Relaxed structures from a DFT study of F on O's site next to a vacancy of Ge in GeO2 (P3121)

They can include metastable forms, forms that only their symmetry keeps from distorting, and reference structures, such as a clean host or a free molecule. Many lattices were held, and may come from another functional. Learned potentials proposed many of the starting structures, and made any amorphous part.

A supercell with the defect (1 F, 41 Ge and 83 O atoms, charge -1), relaxed in r2SCAN:
125
Lattice="-2.4936 4.3191 -11.3491 12.4682 -4.3191 0 -9.9746 -8.6383 0" pbc="T T T"
Ge 1.333 -6.231 -11.326
Ge -6.07 -2.01 -11.314
Ge 1.131 2.417 -11.309
Ge -3.565 -6.51 -11.225
O 7.488 0.559 -11.007
O -4.331 -4.856 -10.932
O -1.799 -0.357 -10.877
O 3.343 -0.398 -10.854
O 0.732 -4.661 -10.841
O -6.685 -0.437 -10.846
O -9.2 -4.617 -10.708
O 3.749 -3.026 -9.998
O -1.283 -2.939 -9.979
O 1.179 1.255 -9.996
O 1.166 -7.26 -9.907
O -6.187 -3.019 -9.897
F -3.78 1.277 -9.85
O -4.185 -7.034 -9.542
Ge -5.204 -4.433 -9.498
Ge -0.283 -4.281 -9.46
Ge 4.783 -4.333 -9.471
Ge 2.287 -0.004 -9.502
Ge -10.264 -4.24 -9.369
Ge -2.742 -0.033 -9.441
Ge 6.928 0.245 -9.383
O -3.782 -1.346 -8.957
O 1.26 -1.336 -9.001
O 6.144 -1.278 -8.975
O -1.274 3.008 -8.968
O 3.766 -5.661 -8.949
O -1.314 -5.597 -8.947
O -6.407 -5.529 -8.833
O -1.831 -8.229 -8.098
O -4.174 -4.019 -8.108
O 0.744 -3.917 -8.082
O 5.752 -3.904 -8.073
O -1.721 0.391 -8.082
O 3.23 0.391 -8.077
O -9.304 -3.882 -7.951
Ge -6.09 -6.7 -7.571
Ge -1.159 -6.703 -7.582
Ge -3.605 -2.455 -7.601
Ge 1.387 -2.367 -7.588
Ge 6.343 -2.326 -7.588
Ge -1.118 1.955 -7.571
Ge 3.892 -6.671 -7.521
O 0.504 -6.985 -7.091
O -1.93 -2.611 -7.113
O 3.036 -2.611 -7.058
O 7.999 -2.591 -7.089
O 0.536 1.739 -7.051
O -6.945 -2.663 -6.984
O -4.494 -7.032 -6.93
O 0.521 -10.339 -6.19
O -1.974 -6.043 -6.169
O 3.005 -5.938 -6.194
O -4.411 -1.773 -6.191
O 0.54 -1.691 -6.205
O 5.51 -1.695 -6.168
O -6.918 -6.08 -6.137
Ge 1.353 -6.277 -5.724
Ge -8.584 -6.234 -5.664
Ge -1.121 -1.938 -5.707
Ge 3.854 -1.942 -5.653
Ge 8.836 -1.946 -5.691
Ge -3.615 -6.303 -5.609
Ge 6.413 -6.297 -5.636
O 0.643 -4.746 -5.276
O -1.766 -9.037 -5.175
O 3.309 -8.975 -5.162
O 5.777 -4.73 -5.176
O -1.727 -0.379 -5.198
O -4.199 -4.728 -5.12
O 3.192 -0.419 -5.111
O -8.773 -7.274 -4.263
O 1.238 -7.3 -4.306
O -1.318 -3.019 -4.334
O 3.701 -3.031 -4.283
O 8.666 -3.036 -4.324
O -3.767 -7.354 -4.208
O -6.165 -2.985 -4.204
Ge -0.337 -4.396 -3.867
Ge -2.74 -8.696 -3.751
Ge 2.281 -8.609 -3.782
Ge 4.739 -4.358 -3.81
Ge 9.77 -4.284 -3.788
Ge -5.134 -4.308 -3.693
Ge 2.173 0.008 -3.743
O 1.264 -9.943 -3.337
O -1.343 -5.715 -3.321
O 3.728 -5.702 -3.325
O 6.239 -1.404 -3.262
O 1.046 -1.24 -3.274
O -6.201 -5.602 -3.191
O -3.631 -1.34 -3.229
O 0.741 -3.974 -2.55
O -1.699 -8.315 -2.397
O -6.796 -8.244 -2.354
O 3.255 -8.24 -2.362
O 5.653 -3.978 -2.371
O 10.738 -3.831 -2.424
O -4.068 -3.939 -2.349
Ge 1.291 -10.902 -1.852
Ge -1.108 -6.75 -1.909
Ge 3.905 -6.687 -1.879
Ge 0.846 -2.347 -1.922
Ge -6.111 -6.716 -1.837
Ge -3.383 -2.394 -1.844
Ge 6.299 -2.435 -1.829
O 0.576 -6.87 -1.449
O 5.568 -6.923 -1.386
O -1.707 -2.949 -1.436
O 2.944 -11.227 -1.322
O -4.468 -7.009 -1.32
O 7.872 -2.788 -1.215
O -0.718 -1.9 -1.112
O 2.291 -2.403 -0.964
O 0.343 -10.029 -0.686
O 5.193 -1.71 -0.679
O -1.935 -6.08 -0.518
O 8.154 -6.111 -0.482
O -6.976 -6.024 -0.473
O 3.045 -5.963 -0.523
Ge 6.472 -6.271 -0.024
Ge 1.378 -6.213 -0.035
